Relaxed structures from a DFT study of one Ar atom in amorphous GeO2

They can include metastable forms, forms that only their symmetry keeps from distorting, and reference structures, such as a clean host or a free molecule. Many lattices were held, and may come from another functional. Learned potentials proposed many of the starting structures, and made any amorphous part.

A cell of the film with one added Ar (1 Ar, 36 Ge and 72 O atoms), relaxed in r2SCAN+rVV10:
109
Lattice="11.8712 0.3366 -0.1429 0.3368 11.5012 -0.1644 -0.1429 -0.1642 11.8324" pbc="T T T"
O 10.636 2.746 0.02
Ge 3.387 8.168 0.149
O 5.63 3.669 0.222
O 7.666 8.88 0.45
O 5.063 8.294 0.594
Ge 8.864 5.724 0.689
O 3.103 2.819 0.79
O 10.202 11.676 0.947
Ge 11.927 11.389 0.97
O 7.922 2.062 1.1
O 1.035 0.724 1.227
Ge 6.443 2.883 1.523
Ge 10.999 3.558 1.536
O 7.614 6.493 1.634
O 2.537 7.692 1.595
O 0.831 3.543 1.815
O 10.086 5.03 1.764
Ge 1.887 2.13 1.851
O 7.549 11.066 1.923
Ge 8.51 0.711 2.047
O 4.747 5.867 2.1
Ge 7.958 9.375 2.113
O 9.644 8.981 2.192
O 5.306 1.824 2.32
O 0.322 9.998 2.505
O 10.865 2.265 2.741
O 6.929 4.041 2.75
Ge 6.409 5.692 2.678
Ge 3.541 6.935 2.825
Ge 11.022 9.321 3.197
O 2.704 1.742 3.367
O 11.582 7.685 3.469
O 4.404 8.243 3.627
O 7.175 9.048 3.648
Ge 4.357 2.249 3.727
O 2.295 6.083 3.742
O 8.721 0.993 3.78
Ge 9.972 2.128 4.234
O 4.301 3.968 4.172
Ar 11.733 4.758 4.208
O 6.559 6.408 4.267
Ge 5.963 8.066 4.414
O 9.233 3.677 4.531
Ge 1.111 7.051 4.604
O 10.514 10.146 4.662
O 1.792 8.658 4.872
O 5.192 1.515 5.104
O 10.948 1.618 5.6
Ge 3.785 4.514 5.768
O 3.976 6.256 5.756
O 6.865 3.938 5.925
O 2.101 4.183 6.011
Ge 8.592 4.11 6.091
O 5.69 8.443 6.112
O 0.522 6.505 6.184
O 9.194 5.735 6.322
Ge 5.846 2.564 6.368
Ge 10.448 9.899 6.394
Ge 1.814 9.313 6.496
O 2.469 10.929 6.461
O 9.317 8.589 6.761
Ge 4.41 7.505 6.907
O 4.517 3.514 7.019
Ge 1.129 5.132 7.101
O 9.803 11.378 7.129
Ge 10.163 1.495 7.191
O 0.187 9.273 7.162
O 8.998 2.834 7.26
O 6.592 1.449 7.502
Ge 9.264 7.015 7.522
O 2.993 8.379 7.452
O 0.049 3.906 7.738
O 2.144 1.813 7.958
Ge 2.494 0.106 8.219
O 5.071 6.589 8.224
O 2.079 5.764 8.422
O 11.266 1.718 8.523
O 4.483 11.067 8.452
O 7.933 6.679 8.605
O 10.655 6.857 8.584
Ge 0.704 2.549 8.674
Ge 7.03 2.052 9.087
O 1.594 10.911 9.096
O 6.566 3.744 9.209
Ge 6.376 6.98 9.301
O 0.924 8.205 9.583
O 10.143 4.333 9.685
O 8.642 1.877 9.775
O 6.231 8.653 9.789
Ge 1.583 6.611 9.868
O 3.829 3.961 10.082
Ge 10.59 5.981 10.113
Ge 4.659 0.173 10.199
O 6.071 1.184 10.247
O 1.181 3.001 10.306
Ge 1.32 9.734 10.335
O 3.19 1.088 10.463
Ge 5.508 4.304 10.51
Ge 9.304 3.189 10.724
O 6.045 5.966 10.698
O 0.377 5.739 10.813
O 3.069 6.731 10.785
Ge 2.831 2.758 10.886
O 11.851 10.454 11.23
O 2.764 9.554 11.329
O 9.515 6.625 11.362
O 5.36 10.693 11.424
Ge 6.035 9.09 11.479
O 8.103 4.183 11.583

A cell of the film with one added Ar (1 Ar, 36 Ge and 72 O atoms), relaxed in r2SCAN+rVV10:
109
Lattice="11.8712 0.3366 -0.1429 0.3368 11.5012 -0.1644 -0.1429 -0.1642 11.8324" pbc="T T T"
Ge 5.846 9.542 -0.193
O 8.338 4.343 -0.133
O 2.39 9.663 -0.107
O 5.739 3.39 0.039
Ge 3.206 8.134 0.116
O 10.592 2.674 0.362
O 3.26 2.327 0.544
O 7.381 9.611 0.606
Ge 8.973 5.764 0.729
O 4.828 8.44 0.705
O 7.901 1.792 1.049
Ge 12.023 11.327 1.007
O 2.434 7.149 1.327
O 1.098 0.651 1.421
Ge 6.542 2.82 1.454
O 1.106 3.596 1.456
O 7.64 6.583 1.532
Ge 11.263 3.743 1.606
Ge 2.015 2.09 1.747
O 10.253 5.159 1.809
O 10.178 0.286 1.903
O 4.782 5.657 1.858
O 9.527 8.866 2.104
O 0.426 9.582 2.182
Ge 7.931 9.572 2.271
Ge 8.672 0.952 2.389
O 5.446 1.838 2.395
O 7.126 4.085 2.526
Ge 6.432 5.678 2.508
Ge 3.47 6.582 2.619
O 7.986 11.212 2.86
Ge 11.029 9.139 2.982
O 11.487 2.869 3.121
O 11.66 7.512 3.173
O 2.782 1.826 3.308
O 4.157 7.989 3.426
O 6.865 8.975 3.5
O 2.278 5.763 3.643
Ge 4.426 2.263 3.743
O 8.857 2.003 3.773
O 6.315 6.31 4.135
O 4.412 3.987 4.171
Ar 9.143 6.744 4.282
Ge 5.696 7.962 4.262
Ge 10.366 2.617 4.412
Ge 1.061 6.77 4.427
O 10.596 9.939 4.508
O 1.781 8.324 4.863
O 5.088 1.489 5.184
O 9.954 4.148 5.167
O 11.059 1.557 5.627
O 7.132 3.567 5.614
Ge 3.824 4.471 5.764
O 0.274 6.035 5.828
O 3.835 6.217 5.83
O 5.474 8.45 5.931
O 2.165 3.992 6.01
Ge 8.65 4.052 6.336
Ge 10.461 9.734 6.252
Ge 5.937 2.505 6.364
Ge 1.777 9.066 6.436
O 2.303 10.729 6.381
O 9.335 8.448 6.682
Ge 4.396 7.461 6.926
O 12.024 9.343 6.947
O 4.751 3.649 7.008
Ge 1.062 4.952 6.968
O 9.862 11.232 6.984
O 8.41 5.616 7.06
Ge 10.211 1.355 7.168
O 9.043 2.673 7.391
O 6.62 1.414 7.544
O 2.988 8.336 7.516
Ge 9.129 7.069 7.742
O 2.099 1.636 7.757
O 0.063 3.748 7.75
Ge 2.812 11.448 7.902
O 1.915 5.913 8.169
O 5.303 6.651 8.164
O 4.454 10.94 8.311
O 11.309 1.517 8.524
Ge 0.742 2.359 8.618
O 10.634 6.669 8.557
O 8.005 7.475 9.011
Ge 7.109 1.885 9.178
O 6.526 3.555 9.272
O 1.843 11.007 9.319
Ge 6.347 7.187 9.457
O 0.709 8.327 9.585
Ge 1.551 6.772 9.651
O 3.955 1.712 9.799
O 8.708 1.855 9.938
O 10.362 4.189 9.921
Ge 4.744 0.168 9.966
O 5.861 8.77 10.001
O 6.455 0.51 10.05
Ge 10.722 5.895 10.145
O 1.31 2.82 10.217
O 3.762 4.345 10.349
O 3.1 7.113 10.409
Ge 1.144 9.825 10.387
Ge 5.528 4.323 10.506
O 0.541 5.765 10.697
O 6.158 5.953 10.702
Ge 2.987 2.804 10.757
Ge 9.387 3.113 10.923
O 11.639 10.818 11.125
O 4.821 10.867 11.344
O 9.653 6.602 11.366

A cell of the film (36 Ge and 72 O atoms), relaxed in r2SCAN+rVV10:
108
Lattice="11.8669 0.0564 -0.0506 0.0564 12.0589 -0.1648 -0.0507 -0.1647 12.2293" pbc="T T T"
O 11.417 9.009 -0.119
Ge 1.871 4.72 -0.031
Ge 8.581 6.631 -0.036
O 1.72 0.505 0.14
Ge 7.885 3.447 0.212
Ge 11.709 7.199 0.156
O 7.687 5.171 0.284
O 10.192 6.402 0.574
O 4.929 7.23 0.597
Ge 6.138 8.483 0.78
O 1.018 5.966 0.855
O 7.781 7.899 0.887
O 2.214 3.396 1.073
Ge 11.505 9.737 1.462
O 3.68 11.178 1.511
Ge 2.096 11.939 1.575
O 7.555 2.805 1.798
O 0.84 10.816 2.043
O 11.805 8.036 2.068
O 10.006 10.32 2.099
O 5.811 9.359 2.257
Ge 2.54 2.867 2.694
Ge 4.34 10.146 2.776
O 2.049 1.186 2.904
O 4.265 3.05 2.979
O 3.001 9.041 3.045
O 9.094 0.713 3.08
Ge 8.021 2.071 3.296
Ge 9.591 11.22 3.555
Ge 11.188 7.45 3.654
O 9.461 7.701 3.682
O 2.429 6.445 3.757
O 11.533 5.765 3.946
O 1.605 3.65 3.952
O 6.531 1.582 4.079
O 4.868 11.114 4.118
O 8.234 10.323 4.226
O 8.898 3.216 4.308
Ge 2.231 8.107 4.291
Ge 5.112 2.56 4.432
Ge 1.316 5.275 4.467
O 0.483 8.383 4.618
O 10.865 11.203 4.779
Ge 8.64 8.737 4.87
O 5.563 4.038 5.269
O 4.028 1.59 5.421
O 7.118 8.111 5.438
Ge 4.05 11.908 5.447
O 2.462 11.211 5.689
O 2.867 8.43 5.885
Ge 9.192 2.971 6.014
O 9.922 8.835 6.077
O 1.612 5.37 6.181
Ge 10.842 10.323 6.333
O 10.417 4.136 6.453
O 9.825 1.43 6.576
Ge 6.512 4.231 6.741
O 7.567 5.643 6.687
Ge 2.228 9.819 6.782
O 7.666 2.935 6.906
O 4.812 11.444 6.926
Ge 6.921 7.26 6.961
O 0.525 10.01 7.105
O 7.397 0.029 7.212
O 5.202 7.027 7.28
O 10.032 11.099 7.684
Ge 8.985 0.463 7.789
Ge 1.494 6.051 7.777
Ge 11.14 4.015 8.048
O 5.446 4.3 8.123
Ge 6.043 11.835 8.052
O 0.594 2.796 8.244
O 1.269 7.735 8.199
O 7.752 8.179 8.176
O 3.209 9.747 8.226
O 11.818 5.575 8.36
Ge 4.679 5.84 8.488
O 2.962 5.546 8.588
O 10.453 8.456 8.913
O 6.187 10.417 9.066
O 5.559 1.143 9.239
O 9.893 3.663 9.24
O 8.755 1.088 9.425
Ge 8.842 8.257 9.536
Ge 0.196 8.154 9.582
O 2.342 1.292 9.825
Ge 0.934 2.311 9.907
Ge 2.739 9.543 9.897
O 5.266 6.42 10.036
O 0.991 9.663 10.053
Ge 9.836 2.212 10.248
O 11.401 1.438 10.387
O 8.596 6.788 10.469
O 8.494 9.675 10.525
O 0.251 6.814 10.721
Ge 6.89 10.372 10.665
O 3.589 10.869 10.662
O 3.054 8.05 10.772
O 0.968 3.78 10.874
Ge 5.894 1.253 10.963
Ge 2.98 0.418 11.206
O 6.626 2.793 11.28
Ge 4.085 6.733 11.301
O 6.902 -0.081 11.547
O 3.303 5.196 11.546
O 5.854 9.312 11.588
O 4.367 1.274 11.838
O 9.373 2.661 11.871

A cell of the film with one added Ar (1 Ar, 36 Ge and 72 O atoms), relaxed in r2SCAN+rVV10:
109
Lattice="11.8669 0.0564 -0.0506 0.0564 12.0589 -0.1648 -0.0507 -0.1647 12.2293" pbc="T T T"
Ge 8.587 6.631 -0.051
O 11.416 9.016 -0.119
Ge 1.875 4.728 -0.03
O 1.724 0.507 0.14
Ge 7.889 3.445 0.21
Ge 11.71 7.207 0.155
O 7.694 5.169 0.261
O 10.195 6.405 0.571
O 4.922 7.248 0.596
Ge 6.144 8.49 0.772
O 1.022 5.977 0.853
O 7.79 7.911 0.856
O 2.22 3.406 1.074
Ge 11.501 9.744 1.463
O 3.684 11.183 1.518
Ge 2.097 11.941 1.576
O 7.56 2.814 1.801
O 0.845 10.815 2.042
O 11.8 8.043 2.068
O 10.005 10.335 2.098
O 5.821 9.367 2.249
Ge 2.538 2.871 2.695
Ge 4.344 10.139 2.773
O 2.046 1.19 2.9
O 4.262 3.061 2.993
O 3.007 9.03 3.038
O 9.091 0.726 3.096
Ar 6.401 5.946 3.152
Ge 8.014 2.082 3.303
Ge 9.591 11.229 3.559
Ge 11.186 7.455 3.655
O 9.458 7.705 3.68
O 2.433 6.438 3.752
O 11.533 5.769 3.941
O 1.595 3.648 3.951
O 6.523 1.59 4.087
O 4.872 11.086 4.132
O 8.235 10.329 4.228
O 8.881 3.233 4.319
Ge 2.236 8.1 4.286
Ge 5.089 2.542 4.448
Ge 1.314 5.275 4.465
O 0.489 8.382 4.617
O 10.869 11.202 4.78
Ge 8.636 8.743 4.87
O 3.985 1.56 5.396
O 5.498 3.99 5.351
O 7.114 8.131 5.446
Ge 4.033 11.882 5.446
O 2.449 11.179 5.683
O 2.864 8.41 5.886
Ge 9.192 2.978 6.021
O 9.923 8.832 6.072
O 1.605 5.37 6.179
Ge 10.839 10.321 6.334
O 10.42 4.139 6.456
O 9.822 1.43 6.568
O 7.552 5.633 6.656
Ge 6.506 4.216 6.773
Ge 2.217 9.794 6.787
O 7.674 2.933 6.929
O 4.791 11.46 6.939
Ge 6.916 7.251 6.951
O 0.517 10.005 7.115
O 7.388 0.036 7.204
O 5.198 7.016 7.272
O 10.02 11.098 7.678
Ge 8.979 0.466 7.781
Ge 1.497 6.051 7.775
Ge 6.039 11.836 8.049
Ge 11.146 4.017 8.051
O 0.599 2.798 8.245
O 5.478 4.311 8.183
O 1.273 7.736 8.196
O 7.748 8.162 8.171
O 3.207 9.737 8.225
O 11.824 5.577 8.364
Ge 4.681 5.846 8.498
O 2.965 5.54 8.584
O 10.454 8.453 8.896
O 6.19 10.416 9.057
O 5.564 1.145 9.24
O 9.898 3.662 9.241
O 8.758 1.088 9.42
Ge 8.845 8.25 9.523
Ge 0.194 8.157 9.575
O 2.35 1.302 9.829
Ge 0.94 2.318 9.909
Ge 2.732 9.55 9.897
O 5.259 6.456 10.037
O 0.983 9.67 10.045
Ge 9.84 2.208 10.246
O 11.408 1.441 10.389
O 8.61 6.779 10.453
O 8.498 9.668 10.511
O 0.246 6.822 10.718
Ge 6.897 10.369 10.655
O 3.588 10.873 10.657
O 3.033 8.059 10.783
O 0.974 3.787 10.875
Ge 5.901 1.248 10.964
Ge 2.984 0.423 11.207
O 6.627 2.789 11.284
Ge 4.076 6.75 11.303
O 6.914 -0.085 11.54
O 3.306 5.207 11.546
O 5.853 9.319 11.581
O 4.375 1.268 11.843
O 9.375 2.651 11.871

A cell of the film with one added Ar (1 Ar, 36 Ge and 72 O atoms), relaxed in r2SCAN+rVV10:
109
Lattice="11.8669 0.0564 -0.0506 0.0564 12.0589 -0.1648 -0.0507 -0.1647 12.2293" pbc="T T T"
O 11.403 8.992 -0.111
Ge 1.881 4.711 -0.029
Ge 8.569 6.637 -0.007
O 1.693 0.537 0.143
Ge 7.844 3.453 0.195
Ge 11.705 7.183 0.171
O 7.671 5.177 0.313
O 10.182 6.402 0.601
O 4.924 7.235 0.59
Ge 6.126 8.495 0.787
O 1.008 5.939 0.864
O 7.767 7.904 0.917
O 2.292 3.413 1.078
Ge 11.499 9.731 1.466
O 3.651 11.185 1.488
Ge 2.074 11.96 1.573
O 7.561 2.761 1.77
Ar 11.131 3.021 2.006
O 0.8 10.853 2.033
O 11.83 8.035 2.076
O 9.993 10.282 2.112
O 5.778 9.37 2.261
Ge 2.6 2.868 2.695
Ge 4.311 10.172 2.767
O 2.067 1.199 2.911
O 4.331 3.006 2.958
O 9.098 0.688 3.088
O 2.956 9.095 3.056
Ge 8.03 2.054 3.28
Ge 9.588 11.196 3.563
Ge 11.216 7.427 3.656
O 9.485 7.658 3.695
O 2.484 6.479 3.771
O 11.6 5.744 3.92
O 1.739 3.668 3.996
O 6.557 1.56 4.092
O 4.832 11.156 4.101
O 8.241 10.288 4.238
O 8.887 3.217 4.29
Ge 2.242 8.132 4.311
Ge 5.147 2.551 4.437
Ge 1.385 5.29 4.47
O 0.49 8.364 4.642
O 10.87 11.174 4.778
Ge 8.656 8.702 4.875
O 5.603 4.039 5.258
O 4.052 1.616 5.448
O 7.133 8.078 5.441
Ge 4.032 11.933 5.451
O 2.435 11.26 5.709
O 2.881 8.48 5.897
Ge 9.202 2.96 5.99
O 9.931 8.806 6.087
O 1.638 5.407 6.187
Ge 10.836 10.304 6.337
O 10.448 4.111 6.41
O 9.815 1.404 6.532
Ge 6.532 4.225 6.743
O 7.589 5.635 6.722
Ge 2.222 9.859 6.795
O 7.688 2.93 6.905
O 4.797 11.429 6.918
Ge 6.931 7.25 6.976
O 0.516 10.013 7.122
O 7.365 0.028 7.184
O 5.21 7.012 7.283
Ge 8.959 0.454 7.749
O 9.997 11.084 7.668
Ge 1.504 6.058 7.791
Ge 11.152 4.013 8.015
Ge 6.025 11.833 8.044
O 5.449 4.281 8.115
O 0.604 2.799 8.237
O 1.277 7.738 8.226
O 7.747 8.181 8.193
O 3.193 9.786 8.243
O 11.82 5.574 8.346
Ge 4.688 5.821 8.489
O 2.969 5.54 8.6
O 10.45 8.445 8.929
O 6.181 10.424 9.068
O 5.537 1.145 9.226
O 9.882 3.664 9.181
O 8.726 1.091 9.379
Ge 0.192 8.145 9.602
Ge 8.837 8.262 9.554
O 2.313 1.264 9.813
Ge 0.917 2.301 9.902
Ge 2.728 9.544 9.909
O 5.281 6.399 10.036
O 0.981 9.655 10.081
Ge 9.804 2.22 10.194
O 11.366 1.444 10.361
O 8.584 6.802 10.499
O 8.495 9.693 10.527
O 0.246 6.799 10.735
Ge 6.89 10.388 10.666
O 3.569 10.861 10.697
O 3.063 8.041 10.756
O 0.964 3.75 10.898
Ge 5.865 1.263 10.952
Ge 2.955 0.415 11.208
O 6.561 2.818 11.282
Ge 4.093 6.728 11.29
O 6.891 -0.058 11.536
O 3.297 5.199 11.53
O 5.861 9.326 11.594
O 4.34 1.277 11.829
O 9.314 2.682 11.799

A cell of the film with one added Ar (1 Ar, 36 Ge and 72 O atoms), relaxed in r2SCAN+rVV10:
109
Lattice="11.8669 0.0564 -0.0506 0.0564 12.0589 -0.1648 -0.0507 -0.1647 12.2293" pbc="T T T"
Ar 10.223 11.931 -0.188
O 11.387 8.973 -0.08
Ge 1.878 4.713 -0.038
Ge 8.565 6.628 0.005
O 1.694 0.54 0.114
Ge 7.892 3.46 0.19
Ge 11.696 7.168 0.176
O 7.653 5.176 0.339
O 10.176 6.386 0.617
O 4.932 7.217 0.593
Ge 6.122 8.486 0.788
O 1.009 5.935 0.861
O 7.769 7.911 0.913
O 2.22 3.386 1.06
Ge 11.501 9.697 1.505
O 3.632 11.173 1.466
Ge 2.056 11.953 1.545
O 7.611 2.71 1.737
O 0.781 10.856 2.024
O 11.838 7.999 2.098
O 5.763 9.368 2.254
O 10.02 10.139 2.28
Ge 2.563 2.859 2.678
Ge 4.292 10.168 2.751
O 2.035 1.189 2.888
O 4.297 2.999 2.937
O 9.097 0.635 3.058
O 2.933 9.098 3.055
Ge 8.044 2.015 3.263
Ge 9.59 11.183 3.626
Ge 11.194 7.424 3.68
O 2.462 6.483 3.761
O 9.463 7.629 3.764
O 1.689 3.665 3.964
O 11.581 5.743 3.953
O 6.549 1.555 4.053
O 4.814 11.163 4.076
O 8.932 3.155 4.267
Ge 2.219 8.134 4.311
O 8.225 10.303 4.299
Ge 5.136 2.543 4.405
Ge 1.372 5.288 4.465
O 0.469 8.373 4.655
Ge 8.646 8.711 4.918
O 10.848 11.233 4.862
O 5.595 4.033 5.22
O 4.053 1.612 5.432
Ge 4.034 11.928 5.441
O 7.114 8.092 5.465
O 2.437 11.265 5.721
O 2.866 8.481 5.896
Ge 9.209 2.955 5.983
O 9.916 8.837 6.134
O 1.679 5.405 6.178
O 10.44 4.134 6.369
Ge 10.825 10.329 6.4
O 9.845 1.438 6.605
Ge 6.514 4.217 6.712
O 7.566 5.629 6.704
Ge 2.218 9.861 6.801
O 7.674 2.924 6.862
O 4.839 11.416 6.882
Ge 6.912 7.241 6.982
O 7.403 0.034 7.22
O 0.518 10.019 7.15
O 5.191 7.007 7.292
Ge 8.98 0.484 7.811
Ge 1.514 6.073 7.776
O 10.022 11.116 7.751
Ge 11.159 4.058 7.967
Ge 6.036 11.824 8.039
O 5.428 4.264 8.083
O 0.654 2.888 8.18
O 1.303 7.75 8.237
O 7.745 8.146 8.205
O 3.196 9.803 8.246
O 11.798 5.634 8.287
Ge 4.678 5.804 8.488
O 2.957 5.533 8.612
O 10.453 8.451 8.94
O 9.887 3.716 9.132
O 6.172 10.404 9.051
O 5.541 1.131 9.224
O 8.73 1.154 9.426
Ge 0.198 8.14 9.603
Ge 8.84 8.233 9.559
O 2.341 1.304 9.79
Ge 0.959 2.362 9.838
Ge 2.734 9.548 9.912
O 5.283 6.37 10.035
O 0.986 9.645 10.105
Ge 9.835 2.301 10.182
O 11.396 1.51 10.258
O 8.6 6.774 10.508
O 8.47 9.657 10.529
O 0.237 6.794 10.737
Ge 6.868 10.358 10.653
O 3.572 10.88 10.682
O 3.084 8.043 10.752
Ge 5.887 1.253 10.947
O 0.981 3.796 10.851
Ge 2.963 0.44 11.187
O 6.642 2.785 11.257
Ge 4.101 6.721 11.291
O 6.877 -0.092 11.531
O 3.313 5.191 11.553
O 5.837 9.3 11.584
O 4.354 1.298 11.813
O 9.41 2.812 11.796

A cell of the film with one added Ar (1 Ar, 36 Ge and 72 O atoms), relaxed in r2SCAN+rVV10:
109
Lattice="11.8669 0.0564 -0.0506 0.0564 12.0589 -0.1648 -0.0507 -0.1647 12.2293" pbc="T T T"
O 11.443 9.025 -0.121
Ge 1.891 4.743 -0.045
Ge 8.602 6.635 -0.036
O 1.711 0.474 0.125
Ge 11.734 7.216 0.148
Ge 7.889 3.449 0.233
O 7.713 5.175 0.299
O 10.219 6.414 0.564
O 4.96 7.195 0.577
O 1.057 5.996 0.85
Ge 6.148 8.464 0.79
O 7.799 7.901 0.889
O 2.285 3.403 1.017
Ge 11.511 9.747 1.465
O 3.69 11.153 1.506
Ge 2.109 11.925 1.562
O 7.564 2.806 1.819
O 11.819 8.049 2.067
O 10.003 10.318 2.09
O 0.835 10.835 2.056
O 5.806 9.317 2.276
Ge 2.603 2.869 2.637
Ge 4.35 10.137 2.784
O 2.098 1.196 2.857
O 4.324 3.024 2.946
O 9.115 0.714 3.091
O 2.992 9.062 3.069
Ge 8.033 2.064 3.311
Ge 11.199 7.444 3.644
Ge 9.589 11.21 3.552
O 2.455 6.453 3.748
O 9.473 7.696 3.68
O 1.664 3.682 3.866
O 11.553 5.756 3.902
O 6.55 1.554 4.096
O 4.911 11.101 4.12
O 8.234 10.311 4.223
O 8.886 3.217 4.333
Ge 2.236 8.104 4.3
Ge 5.124 2.529 4.423
Ge 1.337 5.276 4.43
O 0.486 8.365 4.63
O 10.863 11.163 4.773
Ge 8.65 8.729 4.87
O 5.55 4.014 5.264
O 4.02 1.559 5.389
O 7.13 8.093 5.428
Ge 4.066 11.877 5.444
Ar 0.699 1.501 5.619
O 2.509 11.106 5.646
O 2.846 8.357 5.915
Ge 9.155 2.966 6.043
O 9.922 8.821 6.09
O 1.571 5.333 6.158
Ge 10.842 10.311 6.341
O 10.375 4.134 6.482
O 9.768 1.412 6.581
Ge 6.481 4.228 6.743
O 7.551 5.631 6.695
Ge 2.23 9.768 6.795
O 7.627 2.928 6.93
Ge 6.919 7.255 6.954
O 4.772 11.486 6.971
O 0.535 10.048 7.107
O 7.372 0.004 7.243
O 5.193 7.036 7.241
Ge 1.462 6.066 7.734
O 10.025 11.09 7.688
Ge 8.962 0.443 7.806
Ge 11.112 4.045 8.072
O 5.399 4.314 8.111
Ge 6.019 11.842 8.09
O 1.241 7.754 8.16
O 7.739 8.178 8.176
O 3.226 9.702 8.229
O 0.584 2.853 8.28
O 11.783 5.617 8.336
Ge 4.648 5.867 8.456
O 2.93 5.584 8.558
O 10.443 8.472 8.916
O 6.162 10.42 9.096
O 5.553 1.155 9.277
O 9.874 3.674 9.268
O 8.749 1.081 9.44
Ge 8.832 8.263 9.535
Ge 0.191 8.163 9.566
O 2.346 1.345 9.842
Ge 0.923 2.344 9.932
Ge 2.744 9.549 9.903
O 5.251 6.467 9.99
O 0.994 9.67 10.035
Ge 9.828 2.209 10.258
O 11.399 1.444 10.388
O 8.597 6.793 10.468
O 8.483 9.678 10.528
O 3.594 10.896 10.628
O 0.262 6.828 10.709
Ge 6.882 10.376 10.688
O 3.054 8.079 10.819
O 0.924 3.808 10.903
Ge 5.889 1.259 11.002
Ge 2.976 0.435 11.202
O 6.613 2.803 11.316
Ge 4.095 6.745 11.283
O 3.309 5.204 11.488
O 6.902 -0.077 11.573
O 5.85 9.319 11.618
O 4.359 1.269 11.872
O 9.367 2.644 11.886

A cell of the film with one added Ar (1 Ar, 36 Ge and 72 O atoms), relaxed in r2SCAN+rVV10:
109
Lattice="11.8669 0.0564 -0.0506 0.0564 12.0589 -0.1648 -0.0507 -0.1647 12.2293" pbc="T T T"
O 11.461 9.033 -0.099
Ge 1.888 4.742 -0.02
Ge 8.61 6.618 -0.029
O 1.728 0.384 0.185
Ge 11.741 7.22 0.163
Ge 7.889 3.435 0.272
O 7.726 5.161 0.328
O 10.23 6.402 0.561
O 4.967 7.18 0.613
Ge 6.16 8.447 0.825
O 1.068 6.008 0.868
O 7.813 7.888 0.894
O 2.272 3.395 1.041
Ge 11.528 9.743 1.493
Ge 2.143 11.886 1.638
O 3.752 11.174 1.656
O 7.565 2.8 1.86
O 11.8 8.035 2.082
O 10.03 10.367 2.095
O 0.907 10.749 2.125
O 5.852 9.289 2.324
Ge 2.566 2.857 2.666
O 2.047 1.191 2.887
Ge 4.406 10.091 2.886
O 4.284 3.021 2.989
O 3.061 8.987 3.116
O 9.134 0.738 3.16
Ge 8.02 2.064 3.358
Ge 9.605 11.218 3.58
Ge 11.183 7.44 3.66
O 9.459 7.713 3.675
O 2.415 6.408 3.761
O 1.593 3.653 3.88
O 11.507 5.749 3.932
O 6.527 1.53 4.111
O 8.245 10.319 4.243
Ge 2.234 8.06 4.323
O 4.983 10.968 4.278
O 8.831 3.238 4.387
Ge 5.09 2.486 4.451
Ge 1.286 5.248 4.452
O 0.484 8.357 4.635
O 10.879 11.14 4.797
Ge 8.643 8.729 4.883
O 5.5 3.954 5.326
O 3.972 1.477 5.355
O 7.121 8.098 5.44
Ge 4.059 11.811 5.511
Ar 0.723 1.445 5.701
O 2.519 10.992 5.657
O 2.804 8.259 5.961
Ge 9.133 2.96 6.087
O 9.924 8.794 6.096
O 1.525 5.294 6.181
Ge 10.834 10.289 6.364
O 10.378 4.101 6.523
O 9.721 1.38 6.577
O 7.522 5.617 6.679
Ge 6.456 4.212 6.781
Ge 2.204 9.682 6.837
O 7.616 2.928 6.997
Ge 6.911 7.246 6.959
O 0.521 10.049 7.149
O 4.656 11.583 7.113
O 7.312 0.002 7.274
O 5.187 7.043 7.256
Ge 1.442 6.058 7.744
O 9.972 11.058 7.687
Ge 8.919 0.42 7.813
Ge 11.113 4.019 8.113
O 5.393 4.333 8.161
O 1.201 7.747 8.155
O 7.736 8.161 8.184
Ge 5.984 11.852 8.16
O 0.578 2.822 8.331
O 3.229 9.614 8.254
O 11.781 5.593 8.377
Ge 4.635 5.888 8.479
O 2.918 5.602 8.567
O 10.432 8.474 8.936
O 6.159 10.413 9.138
O 9.868 3.646 9.301
O 5.552 1.16 9.359
O 8.742 1.052 9.454
Ge 8.82 8.246 9.549
Ge 0.182 8.17 9.58
O 2.348 1.356 9.925
Ge 2.749 9.535 9.934
Ge 0.91 2.33 9.989
O 5.229 6.503 10.011
O 0.997 9.671 10.041
Ge 9.816 2.176 10.284
O 11.391 1.421 10.441
O 8.589 6.769 10.473
O 8.474 9.651 10.556
O 3.608 10.892 10.626
O 0.263 6.835 10.722
Ge 6.88 10.361 10.73
O 0.906 3.81 10.937
O 3.035 8.085 10.89
Ge 5.886 1.239 11.081
Ge 2.977 0.411 11.258
Ge 4.087 6.748 11.323
O 6.589 2.793 11.383
O 3.306 5.2 11.506
O 6.915 -0.096 11.623
O 5.842 9.316 11.666
O 9.35 2.605 11.912
O 4.358 1.224 11.956
